Sr3Ga2Al3 in P63/mmc by r2SCAN -> mean interband ε2 from 800 to 2500 nm 26